DFT results

| Crystal | System | Functional | Remark | Result |
|---|---|---|---|---|
| the aqueous cleavage of the Ga-As bond of Ga(OH)2(H2O)-AsH2 (a cluster model of GaAs) by acid hydrolysis with H3O⁺ | no further explicit waters, etchant at 1 mol/L, hydrolysis | LC-ωPBE-D3(BJ)/SMD//B3LYP-D4 | this method missed its lab check; includes the metal's uptake of water; the metal may hold too few waters; with so few waters the separated reactants lie too high, so the etchant seems too reactive | Gibbs free energy of the reactant complex relative to the separated reactants at 25 °C -61.7 kJ mol⁻¹; free energy of activation for step 1 (hydrogen transfer) relative to the separate reactants at 25 °C 0.9 kJ mol⁻¹; G_INT − ΣG(isolated reactants) at 25 °C for the intact-bond intermediate with nothing new on the metal apart from water -52.6 kJ mol⁻¹; free energy of the second transition state (Ga–As bond breaking) relative to the isolated reactants at 25 °C -34.8 kJ mol⁻¹; ΔG_PC relative to isolated reactants (T = 25 °C) -38.8 kJ mol⁻¹ |
| aqueous cleavage of the Si-N bond of Si(SiH3)(NH2)2-NHSiH3 (a cluster model of silicon-rich nitride) by water | pure water, 3 explicit water molecules added, via the associative pathway | LC-ωPBE-D3(BJ)/SMD//B3LYP-D4 | this method missed its lab check | Gibbs free energy of the reactant complex relative to the separated reactants at 25 °C 14.0 kJ mol⁻¹; activation free energy from the separated reactants to the first transition state (Si–O bond formation) at 25 °C 69.5 kJ mol⁻¹; G_rel of the 1st intermediate (adduct, T = 25 °C, referenced to separated reactants) -10.6 kJ mol⁻¹; free energy of the hydrogen-transfer transition state TS2 with respect to the isolated reactants at 25 °C 28.6 kJ mol⁻¹; Gibbs free energy of the second intermediate (adduct) relative to the separated reactants at 25 °C 25.8 kJ mol⁻¹; Gibbs energy of the third reaction intermediate (adduct) minus the summed Gibbs energies of the individual reactants at 25 °C 7.0 kJ mol⁻¹ |
| HCl-assisted H2O2 oxidation of the Si-Si bond of the Si model cluster Si(SiH3)(OH)2-SiH3 in aqueous solution | 3 more explicit waters, c(etchant) = 1 mol/L, etchant preassembled, oxidation in multiple steps | PBE0-D3(BJ)/SMD//B3LYP-D4 | this method missed its lab check | Gibbs free energy of the reactant complex relative to the separated reactants at 25 °C 5.5 kJ mol⁻¹; Gibbs free energy change for forming the intermediate adduct from the separated reactants at 25 °C 58.3 kJ mol⁻¹; free energy of the second transition state (Si–O bond forming, Si–Si and O–O bonds breaking, hydrogen transfer) with respect to the isolated reactants at 25 °C 72.9 kJ mol⁻¹; ΔG_PC relative to isolated reactants (T = 25 °C) -521.3 kJ mol⁻¹ |
| Hf–N bond cleavage in Hf(OH)3-NH2 (a cluster model of an oxidized hafnium nitride surface) by HCl in aqueous solution | explicit solvation by 3 extra waters, 1 molar etchant in preassociated form, bond from metal to entering group formed first | LC-ωPBE-D3(BJ)/SMD//B3LYP-D4 | this method missed its lab check; includes the metal's uptake of water; the metal may hold too few waters | Gibbs free energy of the reactant complex relative to the separated reactants at 25 °C -170.1 kJ mol⁻¹; activation free energy from the separated reactants to the first transition state (Hf–Cl bond formation) at 25 °C -125.9 kJ mol⁻¹; ΔG(separated reactants → intermediate) at 25 °C, with the bond still intact and a new ligand other than water on the metal -167.9 kJ mol⁻¹; ΔG‡ of the second TS (Hf–N scission with H transfer, 25 °C) measured from the separated reactants -106.5 kJ mol⁻¹; ΔG_PC relative to isolated reactants (T = 25 °C) -164.9 kJ mol⁻¹ |
| splitting of the Si–O bond of SiF3-OB(OH)2 (a molecular model of borosilicate glass) on reaction with H3PO4 in water | associative pathway, 3 additional explicit waters, etchant concentration 1 mol/L | LC-ωPBE-D3(BJ)/SMD//B3LYP-D4 | this method missed its lab check | Gibbs free energy of the reactant complex relative to the separated reactants at 25 °C 30.3 kJ mol⁻¹; G_rel of the 1st intermediate (adduct, T = 25 °C, referenced to separated reactants) 9.2 kJ mol⁻¹; relative Gibbs energy of TS2 (Si-O formation and H transfer, 25 °C, separated reactants = 0) 24.4 kJ mol⁻¹; Gibbs free energy of the second intermediate (adduct) relative to the separated reactants at 25 °C 4.8 kJ mol⁻¹; Gibbs energy of the third reaction intermediate (adduct) minus the summed Gibbs energies of the individual reactants at 25 °C 12.3 kJ mol⁻¹; G(INT4, adduct) − G(separated reactants) at 25 °C 24.0 kJ mol⁻¹ |
| the aqueous cleavage of the Ge-Si bond of Ge(SiH3)2F-SiH3 (a cluster model of SiGe) by water | 3 further explicit waters, in pure water, associative path | ωB97M-V/C-PCM//B3LYP-D4 | this method missed its lab check | Gibbs free energy of the reactant complex relative to the separated reactants at 25 °C 16.4 kJ mol⁻¹; ΔG_TS2 (Ge-Si breaking + 2 H transfers, T = 25 °C, relative to the free reactants) 175.2 kJ mol⁻¹; ΔG_PC relative to isolated reactants (T = 25 °C) 9.5 kJ mol⁻¹ |
| aqueous cleavage of the Ge-H bond of GeH(GeH3)2-H (a cluster model of germanium) by HF with acetic acid | direct mechanism with no adduct intermediate, 3 additional explicit waters, preformed etchant complex at 1 mol/L | ωB97M-V/SMD//B3LYP-D4 | this method missed its lab check | Gibbs free energy of the reactant complex relative to the separated reactants at 25 °C 21.5 kJ mol⁻¹; free energy change at 25 °C from the separate reactants to the transition state for Ge-F bond making, Ge-H bond breaking and 5 H transfers 134.9 kJ mol⁻¹; ΔG_PC relative to isolated reactants (T = 25 °C) 9.3 kJ mol⁻¹ |
| aqueous cleavage of the B-N bond of B(OH)2-NHBH2 (a cluster model of boron nitride) by HF with H3O⁺ | explicit solvation by 3 extra waters, 1 molar etchant in preassociated form, associative channel | PBE0-D3(BJ)/SMD//B3LYP-D4 | this method missed its lab check | Gibbs free energy of the reactant complex relative to the separated reactants at 25 °C 20.8 kJ mol⁻¹; first transition-state free energy with respect to infinitely separated reactants (boron–fluorine bond formation and hydrogen transfer, 25 °C) 62.6 kJ mol⁻¹; G_rel of the 1st intermediate (adduct, T = 25 °C, referenced to separated reactants) 39.2 kJ mol⁻¹; Gibbs free energy of the second intermediate (adduct) relative to the separated reactants at 25 °C 20.6 kJ mol⁻¹; relative Gibbs energy of the third transition state (hydrogen transfer, 25 °C, separated reactants = 0) 53.3 kJ mol⁻¹; Gibbs energy of the third reaction intermediate (adduct) minus the summed Gibbs energies of the individual reactants at 25 °C 39.4 kJ mol⁻¹ |
| aqueous cleavage of the Si-O bond of Si(OH)-O at a corner of the cage Si4O6, whose other corners bear H (a cluster model of SiO2) by acid hydrolysis with H3O⁺ | associative pathway, 3 additional explicit waters, etchant concentration 1 mol/L | ωB97M-V/SMD//B3LYP-D4 | this method missed its lab check; probably too high, as the hydronium must stay beside the bond | Gibbs free energy of the reactant complex relative to the separated reactants at 25 °C 32.8 kJ mol⁻¹; activation free energy from the separated reactants to the first transition state (Si–O bond formation) at 25 °C 67.4 kJ mol⁻¹; Gibbs free energy change for forming the intermediate adduct from the separated reactants at 25 °C 59.7 kJ mol⁻¹; ΔG_TS2 (Si-O breaking + 2 H transfers, T = 25 °C, relative to the free reactants) 67.9 kJ mol⁻¹; ΔG_PC relative to isolated reactants (T = 25 °C) -19.7 kJ mol⁻¹ |
| aqueous cleavage of the Si-O bond of Si(OH)2-O in the ring Si(OH)2O(SiH2O)3 (a cluster model of SiO2) by water (helped by H3PO4) | associative pathway, 3 additional explicit waters, etchant concentration 1 mol/L | ωB97M-V/C-PCM//B3LYP-D4 | this method missed its lab check | Gibbs free energy of the reactant complex relative to the separated reactants at 25 °C 29.5 kJ mol⁻¹; G_rel of the 1st intermediate (adduct, T = 25 °C, referenced to separated reactants) 105.3 kJ mol⁻¹; Gibbs free energy of the second intermediate (adduct) relative to the separated reactants at 25 °C 96.7 kJ mol⁻¹; free energy at 25 °C of the third activated complex (cleavage of the Si-O bond) with the separated reactants taken as zero 98.9 kJ mol⁻¹; ΔG_PC relative to isolated reactants (T = 25 °C) 23.1 kJ mol⁻¹ |
| aqueous Ge–O bond hydrolysis in the SiGe oxide cluster model Ge(OH)2F-OSiH3 | pure water, 3 explicit water molecules added, via the associative pathway | ωB97M-V/C-PCM//B3LYP-D4 | this method missed its lab check | Gibbs free energy of the reactant complex relative to the separated reactants at 25 °C 12.4 kJ mol⁻¹; activation free energy from the separated reactants to the first transition state (Ge–O bond formation) at 25 °C 17.3 kJ mol⁻¹; G_rel of the 1st intermediate (adduct, T = 25 °C, referenced to separated reactants) -3.6 kJ mol⁻¹; Gibbs free energy of the second intermediate (adduct) relative to the separated reactants at 25 °C 18.6 kJ mol⁻¹; Gibbs energy of the third reaction intermediate (adduct) minus the summed Gibbs energies of the individual reactants at 25 °C 15.8 kJ mol⁻¹; TS4 Gibbs energy ΔG referenced to the separate reactants at 25 °C (Ge–O bond rupture) 22.6 kJ mol⁻¹ |
| aqueous oxidation of the Si-B bond of Si(OH)3-BH3⁻ (a cluster model of boron-doped silicon) by H2O2 | etchant conc. 1 M, single-step oxidation, 3 added explicit H₂O | DLPNO-CCSD(T)/CBS//B3LYP-D4 plus ωB97M-V/SMD solvation | this method missed its lab check | Gibbs free energy of the reactant complex relative to the separated reactants at 25 °C 22.2 kJ mol⁻¹; Gibbs energy of the transition state relative to the separated reactants (Si-O forms, B-O forms, Si-B breaks, O-O breaks and H transfer, 25 °C) 121.1 kJ/mol; ΔG_PC relative to isolated reactants (T = 25 °C) -486.1 kJ mol⁻¹ |
| attack of OH⁻ in water that breaks the Si-Si bond of Si(OSiH3)2(SiH3)-SiH3 (a model cluster for native-oxide-covered silicon) | associative pathway, 3 additional explicit waters, etchant concentration 1 mol/L | r²SCAN-D4/SMD//B3LYP-D4 | this method missed its lab check | Gibbs free energy of the reactant complex relative to the separated reactants at 25 °C 34.0 kJ mol⁻¹; G_rel of the 1st intermediate (adduct, T = 25 °C, referenced to separated reactants) 2.8 kJ mol⁻¹; free energy of the second transition state (Si–Si bond breaking) with respect to the isolated reactants at 25 °C 11.5 kJ mol⁻¹; Gibbs free energy change at 25 °C from the separated reactants to the second intermediate, with the bond broken and a new group bonded to the central atom -13.1 kJ mol⁻¹; relative Gibbs energy of the third transition state (hydrogen transfer, 25 °C, separated reactants = 0) -20.0 kJ mol⁻¹; ΔG_PC relative to isolated reactants (T = 25 °C) -128.1 kJ mol⁻¹ |
| H2SO4-assisted hydrolysis of the Si–O bond in the SiO2 cluster model Si(OSiH3)2F-OSiH3 in aqueous solution | explicit solvation by 3 extra waters, 1 molar etchant in preassociated form, associative channel | r²SCAN-D4/SMD//B3LYP-D4 | this method missed its lab check | Gibbs free energy of the reactant complex relative to the separated reactants at 25 °C 30.4 kJ mol⁻¹; activation free energy from the separated reactants to the first transition state (Si–O bond formation) at 25 °C 65.5 kJ mol⁻¹; G_rel of the 1st intermediate (adduct, T = 25 °C, referenced to separated reactants) 58.2 kJ mol⁻¹; free energy of the second transition state (2 hydrogen transfers) with respect to the isolated reactants at 25 °C 67.1 kJ mol⁻¹; Gibbs free energy of the second intermediate (adduct) relative to the separated reactants at 25 °C 64.2 kJ mol⁻¹; free energy at 25 °C of the third activated complex (cleavage of the Si-O bond) with the separated reactants taken as zero 68.1 kJ mol⁻¹ |
| hydrolysis of the Si–Sn bond in the SiGeSn cluster model SiH2(OH)-SnH3 by H2O in aqueous solution | +3 explicit H2O, pure H2O, direct, no adduct | ωB97M-V/SMD//B3LYP-D4 | this method missed its lab check | Gibbs free energy of the reactant complex relative to the separated reactants at 25 °C 17.0 kJ mol⁻¹; relative free energy of the first TS at 25 °C (Si–O formation, Si–Sn rupture and H transfer, separated reactants taken as zero) 56.0 kJ mol⁻¹; relative free energy of the post-cleavage intermediate carrying a new group on its center (25 °C, sum of isolated reactants set to zero) 27.2 kJ mol⁻¹; free energy of the hydrogen-transfer transition state TS2 with respect to the isolated reactants at 25 °C 33.1 kJ mol⁻¹; ΔG_PC relative to isolated reactants (T = 25 °C) -71.1 kJ mol⁻¹ |
| aqueous cleavage of the Si-F bond of Si(OSiH3)3-F (a cluster model of fluorinated SiO2) by acid hydrolysis with H3O⁺ | associative pathway, 3 additional explicit waters, etchant concentration 1 mol/L | ωB97M-V/C-PCM//B3LYP-D4 | this method missed its lab check; probably too high, as the hydronium must stay beside the bond | Gibbs free energy of the reactant complex relative to the separated reactants at 25 °C 53.9 kJ mol⁻¹; activation free energy from the separated reactants to the first transition state (Si–O bond formation) at 25 °C 86.6 kJ mol⁻¹; Gibbs free energy change for forming the intermediate adduct from the separated reactants at 25 °C 87.9 kJ mol⁻¹; ΔG_TS2 (Si-F breaking + 2 H transfers, T = 25 °C, relative to the free reactants) 120.4 kJ mol⁻¹; ΔG_PC relative to isolated reactants (T = 25 °C) 84.7 kJ mol⁻¹ |